Calculated properties

crystal, space group, case, functional, remark, result
amorphous Al2O3 with an areal OH density of 7.2 groups/nm², -, "reaction O-H* + WF6 → O-WF5* + HF (first ligand exchange), 1.11 nm² surface cell", transition-state theory on r²SCAN+rVV10, this method missed its lab check on barriers; one patch of a glass that a learned potential made; other bonds change too; the products lie above the transition state, "log10 of the rate constant of crossing the barrier in s⁻¹ (from the adsorbed state, 100 °C) 7.5; log10 of the rate constant of crossing the barrier in s⁻¹ (from the adsorbed state, 200 °C) 8.4; log10 of the rate constant of crossing the barrier in s⁻¹ (from the adsorbed state, 300 °C) 9.1; log10 of the rate constant of crossing the barrier in s⁻¹ (from the adsorbed state, 400 °C) 9.5"
adsorbate-free Cu (111) facet, -, "C atom (bonded to O and Ni) of intact adsorbed Ni(CO)4, at a coverage of 1.14/nm²", r²SCAN+rVV10, -, bond length C-O 1.14 Å; bond length C-Ni 1.77 Å; height above the adsorbate-free surface's top heavy atom 3.9 Å
a-Ga2O3, -, "Ga atom (with a share of the trapped electrons; neighbours O at 1.90, 1.90 and 1.91 Å; nearest metal Ga at 2.41 Å; 1.65 Å from the defect) at an O vacancy holding one H (charge -1; as H on metal; the missing O was bonded to 3 Ga; nearest metals Ga at 1.7 Å, Ga at 1.7 Å, Ga at 2.0 Å, Ga at 3.3 Å and Ga at 3.3 Å)", HSE06 on r²SCAN geometries, such values missed their lab check; a learned potential made the glass; metals trap two of the electrons, quadrupole coupling C_Q of ⁷¹Ga -27.5 MHz; field-gradient asymmetry η 0.63
Ir(acac)3 adsorbed on Ir(111) precovered with 3.7 CH3 per nm², -, "1.61 nm² cell, acac: acetylacetonate", rev-vdW-DF2, -, net Bader charge on the adsorbate -0.50 e; work function change on adsorption -1.45 eV; highest harmonic wavenumber of the adsorbate 3112 cm-1
CCHCHCHO adsorbed on Pt(111), -, -, RPBE//rev-vdW-DF2, the same calculation in rev-vdW-DF2 missed its lab check, "formation energy (against CH4(g), H2O(g) and H2(g)) 6.54 eV"
H_i close to the Ge(001)–HfO2 boundary, -, "3.9 Å into the Ge from interface 1, the upper (001) face of Ge against HfO2, bonded to 1 Ge at charge +1, bonded to 1 Ge at charge -1", HSE06 hybrid DFT, one site in one model; a metastable level; its depth differs with its charge; this method missed its lab check; includes rebonding, mass-weighted displacement ΔQ between the charge states (0/-1) 19.8 amu^½ Å
"thermal ALD of MoSi2 on Mo/Si-terminated tetragonal MoSi2(110) from MoI4, then SiH2I2", -, "doses: 10 Pa for 2 s then 100 Pa for 10 s, with 5 s purges", a mean-field microkinetic model on RPBE//rev-vdW-DF2 (worse than guessing on published processes), this model missed its lab check; growth from the precursor alone may be false; some by-products' volatility is assumed; self-limited growth, net Mo growth per cycle (300 °C) 3.4 atoms/nm²; net Si growth per cycle (300 °C) 6.7 atoms/nm²
InGaZnO4 (amorphous), -, "reaction Ga-O + CH3OH → Ga-OCH3 + H-O of one molecule with one Ga-O bond, one bond chosen for a low-lying TS, d(Ga–O) = 1.84 Å, ∠Ga–O–Ga = 114° and 152° from this bond, 4 O on the attacked Ga, 3 Ga on the leaving O", PBE0-D3(BJ) on r²SCAN+rVV10 geometries, the same calculation in r2SCAN+rVV10 missed its lab check on reaction energies; a learned potential made the glass; other bonds change too; the search is unsure in glasses with a metal; the attacked bond doesn't fully break, "reaction energy (from the free gas and the empty glass, negative if favourable) 0.65 eV"
the gas-phase protolysis WCl6 + CH3C(O)OH → W(CH3C(O)O)Cl5 + HCl, -, -, PW6B95-D3(BJ)//ωB97X-D3(BJ), the same calculation in ωB97M-V missed its lab check on transition metals' reaction enthalpies, reaction enthalpy at 298 K 6.0 kJ/mol
TiN, Fm-3m, "triangular-microfaceted close-packed step (B step) between Ti-terminated (111) terraces, unreconstructed, one layer high, from the vicinal (553) surface with terraces 11.2 Å wide, lowest-energy edge termination in PBEsol at midway chemical potentials, whose least coordinated atom is Ti with 3 neighbours, with 0.67 more N atoms per period than the crystal and its terraces would have, for the N atom with 4 neighbours within 2.53 Å", DFT (PBEsol), -, outward displacement from the bulk site (normal to the vicinal surface) -0.07 Å; mean change in its bond lengths from the bulk -4.5 %
"amorphous HfO2 with 2 Cl substituted for each O at 7.5 per nm², from the bare surface", -, "recoil ejection of HfCl3 from the surface, entire HfCl3 fragment knocked perpendicularly away from the surface, initially held by 3 Hf–Cl bonds with its Hf atom 1.39 Å lower than the highest atom, lateral cell area 1.19 nm², 0 K", PBEsol on r²SCAN geometries, not checked against measurements; a learned potential made the glass, frozen-atom removal energy (to take neutral HfCl3 far away with every atom frozen) 6.31 eV
bare AlN(0001) with a (2×2) Al adatom reconstruction, -, "neutral P atom on N's site, 1.00 nm² supercell", r²SCAN+rVV10, -, Hirshfeld charge of the P atom (in the second atomic layer) -0.19 e; Hirshfeld charge of the P atom (in the sixth atomic layer) -0.21 e
W2N, I41/amd, "unsupported Ø 0.59 nm nanowire with [001] axial orientation, made, 18 atoms/cell, cell formula W12N6", RPBE on rescaled r²SCAN geometries, functionals differ widely on its moments, "density of states at the Fermi level (broadened, with the Fermi level inside its gap) 0.276 states/(eV atom)"
hydrogen-terminated germanium (111) with one Ge-H bond per top-layer atom, -, "etch step (*Ge)SiI3 + HCl(g) → *GeH + SiI3Cl(g) (HCl breaking the last Si-Ge back bond), 1.25 nm² surface cell", RPBE//r²SCAN+rVV10, r2SCAN+rVV10 missed its lab check on barriers, "activation barrier (from the adsorbed state) 1.97 eV; transition-state energy (relative to the separated reactants) 2.02 eV; reverse barrier (from the adsorbed products) 2.73 eV; overall barrier (largest rise from any state to a later one, desorption included) 2.02 eV"
Al(N(CH3)2)2(CH3) adsorbed on Al-terminated D023-ZrAl3(110), -, -, RPBE//rev-vdW-DF2, the same calculation in rev-vdW-DF2 missed its lab check on binding energies, harmonic free energy of adsorption at 10 Pa (200 °C) 0.33 eV; harmonic free energy of adsorption at 10 Pa (300 °C) 0.66 eV; harmonic free energy of adsorption at 10 Pa (400 °C) 0.99 eV
"amorphous multicomponent oxide with In, Ga and Zn cations in a mole ratio of 1:1:2", -, "O atom (bonded to 1 Ga and 2 Zn at 1.82 to 1.93 Å), sample 7, generated by quenching, no defect introduced", r²SCAN with semicore states, such values missed their lab check; a learned potential made the glass, quadrupole coupling C_Q of ¹⁷O 5.19 MHz
amorphous In-Zn-O with In:Zn = 1:3, -, "O atom (bonded to 1 In and 3 Zn; 3.33 Å from the defect) at an O vacancy (charge 0; the missing O was bonded to 4 Zn; nearest metals Zn at 1.2 Å, Zn at 1.5 Å, Zn at 2.6 Å, Zn at 3.0 Å and Zn at 3.0 Å)", r2SCAN meta-GGA, not checked against measurements; a learned potential made the glass; it may ionize in a larger cell; includes a lasting rearrangement of the glass; with the core hole its sign may differ, initial-state O 1s binding-energy shift (relative to its element's mean in the defect-free film) 0.17 eV; initial-state O 1s binding-energy shift (relative to the same atom without the defect) -0.05 eV
aqueous-phase Si–Si bond scission in the SiH2(OH)-SiH3 cluster model of Si through acid hydrolysis by H3O⁺, -, "direct reaction in 1 M etchant without forming an adduct, 3 extra explicit solvent waters", ωB97M-V/SMD//B3LYP-D4, "this method missed its lab check; the change with temperature is unreliable; probably too high, as the hydronium must stay beside the bond", "Gibbs energy barrier at 80 °C (largest rise from the reactants or any minimum reached first) 162.0 kJ/mol; log10 of the Eyring rate per bond in s⁻¹ (80 °C, 1 mol/L of etchant) -11.1; Gibbs energy barrier at 160 °C (largest rise from the reactants or any minimum reached first) 177.8 kJ/mol; log10 of the Eyring rate per bond in s⁻¹ (160 °C, 1 mol/L of etchant) -8.5"
α-cristobalite SiO2(101) with 4.9 Si-H per nm², -, "one impact of a neutral 25 eV Ar atom, incident along the normal, aimed at a point 0.1 Å from the highest Si atom, on a line that passes 0.68 Å from H 1.3 Å above the top and 0.10 Å from Si at the top, slab at 0 K", r²SCAN molecular dynamics, "not checked against measurements; a longer run might end differently; one trajectory, not a mean", number of the slab's bonds left broken 0.00
cubic Y2O3, -, "defect pair of an O-site vacancy and an Y-site vacancy, charge 0, spin 1/2, on the Y site with 6 O at a mean 2.28 Å, about C1 symmetry, nucleus: Y with 6 O at 2.12 to 2.39 Å, 2.39 Å from the atom with the most spin", HSE06 hybrid DFT, this charge is never the stable one; the isotropic part lacks core polarization, isotropic ⁸⁹Y hyperfine coupling a 5.22 MHz; axial ⁸⁹Y hyperfine coupling b (A∥ = a + 2b) 0.26 MHz
gas-phase dissociative ionization e⁻ + PtCl2(tmeda) → PtCl(tmeda) + Cl⁺ + 2 e⁻, -, tmeda: tetramethylethylenediamine, r²SCAN-D4//ωB97X-D3(BJ), not checked against measurements, thermochemical threshold energy at 0 K 17.11 eV
near-interface oxygen vacancy in the a-Al2O3/ZnO(11-20) stack, -, "1.7 Å into the amorphous Al2O3 from interface 1, total charge +2, reaction: H in the O vacancy + H on a nearby anion → the vacancy + H2", HISS, one path at one site in one model; not checked against measurements, forward barrier 0.58 eV; reverse barrier 0.57 eV; reaction energy (final less initial state) 0.01 eV
amorphous In-Ga-O with In:Ga = 1:5, -, "O atom (of a hydroxyl; neighbours Ga at 2.19 Å (which has 6 O), In at 2.25 Å (5 O), In at 2.31 Å (6 O); H at 0.971 Å; 0.97 Å from the defect) at interstitial H (charge +1; as a hydroxyl; nearest metals Ga at 2.5 Å, In at 2.6 Å, Ga at 2.6 Å, In at 2.6 Å and Ga at 2.7 Å)", HSE06 ΔSCF on r²SCAN geometries, "a learned potential made the glass; without the cell's charged background, about 0.2 eV higher per unit of positive charge", core-level O 1s binding-energy shift (relative to its element's mean in the defect-free film) 1.46 eV
"monoclinic (P21/c) ZrO2 with Al on 12.5% of the cation sites and compensating vacancies on 3.12% of the O sites, with the dopants clustered on neighbouring sites", -, "stress-free, Zr28Al4O62 cell", r²SCAN+rVV10, not checked against measurements, mean optical permittivity 4.65